Simulation summary

V3Ta5 (#123) by RPA@r2SCAN → E_form 0.03 eV atom⁻¹
PtCo4Ti3 (#166) by HSE06 → calculated band gap 0.00 eV